Calculated properties

formula & symmetry & system & functional & remark & result & observed \\
\hline
indium tantalate (InTaO$_{4}$) & C2/m, No. 12 & (001) facet, thickness t = 19.9 Å & HSE06 & - & electron affinity 5.28 eV & - \\
AsCoNi & F-43m, No. 216 & (110) facet, thickness t = 7.6 Å & r2SCAN & - & surface energy 1.52 J/m² & - \\
La2Rh3Ge & R-3m & As substituting for Ge, 1 in 4 & r2SCAN & - & substitution energy -0.23 eV & - \\
Ir$_{4}$NiY$_{5}$ & P4/mmm, No. 123 & (110) facet, thickness t = 4.7 Å & BLYP & doubtful & density of states within about 0.2 eV of the Fermi level 0.505 states/eV per atom & - \\
B$_{4}$Ba$_{5}$F$_{2}$O$_{10}$ & C2/c, No. 15 & B-site Ge (Ge$_{B}$) (site 2 of 2), 1 of 8 replaced & v2-sregTM & - & net spin moment of the cell 1.014 μB; largest spin moment on one atom 0.268 μB & - \\
GeNi$_{3}$ & I4/mmm, No. 139 & (100) facet, thickness t = 5.4 Å & HSE06 & - & work function 4.75 eV & - \\
hexagonal iron germanide & P6/mmm, No. 191 & (10-11) facet, thickness t = 4.8 Å & HSE06 & - & work function 4.80 eV & - \\
Ga3Al2N2P3 & I-4m2 & neutral N-on-P antisite (next to 4 Al), 50-atom cell & HSE06 & - & calculated widest gap near the Fermi level 0.790 eV; calculated gap between filled and empty levels 0.790 eV & - \\
AuBa$_{8}$N$_{2}$ & P-1, No. 2 & - & r2SCAN & - & density of states within about 0.4 eV of the Fermi level 0.842 states/eV per atom & - \\
CuNiO$_{2}$ & - & (100)-oriented slab, ≈7-Å-thick layer with the outermost Cu substituted by Li, indices in the ordered crystal's lattice basis & r2SCAN & doubtful & density of states within about 0.2 eV of the Fermi level 0.287 states/eV per atom; spin polarisation near the Fermi level -97.51 %; largest spin moment on one atom 0.998 μB & - \\
Ba2Au & I4/mmm & - & PBEsol & - & density of states within about 0.4 eV of the Fermi level 0.882 states/eV per atom & - \\
AsMoP & C2/m, No. 12 & neutral As vacancy (V$_{As}$), 36-atom host supercell & LDA & - & density of states within about 0.4 eV of the Fermi level 0.420 states/eV per atom & - \\
Cu$_{2}$MgZn$_{4}$ & R-3m, No. 166 & (0001) facet, thickness t = 12.4 Å & BEEF-vdW & doubtful: it includes the strain energy of another functional's geometry & surface energy 0.91 J/m² & - \\
Ge$_{2}$IrLaSi & I4mm, No. 107 & (100) facet, thickness t = 8.8 Å & PBEsol & - & work function 4.21 eV & - \\
Bi$_{2}$GaIn & I-42d, No. 122 & - & r2SCAN+rVV10 & - & density of states within about 0.2 eV of the Fermi level 0.050 states/eV per atom & - \\
Mn5Co2 & C2/c & (100) surface, 10.7 Å film & PBEsol & doubtful & density of states within about 0.2 eV of the Fermi level 1.083 states/eV per atom; spin polarisation near the Fermi level -3.11 %; largest spin moment on one atom 3.408 μB & - \\
Ga$_{5}$PtSc$_{3}$ & P-62m, No. 189 & - & PBEsol & - & volume 17.1 Å³ per atom & - \\
FeNi$_{3}$ & P6$_{3}$/mmc, No. 194 & - & optB86b-vdW+SOC & - & density of states within about 0.2 eV of the Fermi level 0.846 states/eV per atom; largest spin moment on one atom 2.780 μB; largest orbital moment on one atom, in size 0.055 μB & FeNi3 (phase not stated): ordered moment = 2.91 μB (for Fe) \\
Mo$_{6}$Nb$_{2}$W & C2/m, No. 12 & (100) facet, thickness t = 12.1 Å & HSE06 & doubtful: it includes the strain energy of another functional's geometry & surface energy 3.36 J/m² & - \\
zinc-blende magnesium selenide & - & Mg-site Ca (Ca$_{Mg}$), 1 of 27 replaced & PET-OMat-S (machine-learned potential) & - & substitution energy -0.81 eV & - \\
Ga$_{3}$Ge$_{2}$IrMg$_{3}$ & P-62m, No. 189 & - & r2SCAN & - & lattice constant a 6.766 Å; lattice constant c 3.966 Å; density 6.542 g/cm³; mean distance to the nearest neighbour 2.625 Å; shortest distance between two atoms 2.580 Å & - \\
As$_{4}$Ga$_{2}$In$_{3}$Sb & Cm, No. 8 & - & r2SCAN & - & volume 27.5 Å³ per atom & - \\
Al$_{4}$LaNb$_{2}$ & I4/mmm, No. 139 & (100) facet, thickness t = 7.0 Å & HSE06 & - & density of states within about 0.2 eV of the Fermi level 0.494 states/eV per atom & - \\
In$_{2}$N$_{3}$Sc & P3m1, No. 156 & (11-20) facet, thickness t = 5.2 Å & HSE06 & - & ionization potential 5.07 eV & - \\
GeO$_{5}$Sn$_{3}$ & P2$_{1}$, No. 4 & neutral Sn vacancy (V$_{Sn}$) (site 3 of 3), relative to the pure elements, supercell of 36 atoms & vdW-DF2 & - & defect formation energy 2.98 eV & - \\
Na$_{2}$O$_{4}$PTl & I-42m, No. 121 & - & HSE06 & - & energy of formation -2.05 eV per atom & - \\
FePt$_{2}$Ta & I4/mmm, No. 139 & - & PBEsol & - & volume 14.5 Å³ per atom & - \\
rhenium ditelluride (ReTe$_{2}$) & Pa-3, No. 205 & - & PBEsol & - & volume 22.5 Å³ per atom & - \\
CsF$_{2}$ & I4/mmm, No. 139 & (001) facet, thickness t = 17.8 Å & LDA & - & work function 7.29 eV & - \\
AgMn$_{4}$Pd$_{5}$ & P4/mmm, No. 123 & - & PET-OMat-S (machine-learned potential) & not the ground state & energy of formation -0.21 eV per atom & - \\
Al$_{2}$S$_{2}$Se & C2/m, No. 12 & two-dimensional crystal, 1 ML & HSE06+D3 & doubtful & ionization potential 6.40 eV & - \\
BiLaNi & F-43m, No. 216 & - & PET-OMat-S (machine-learned potential) & without LO-TO splitting & top optical phonon 132 cm⁻¹ & - \\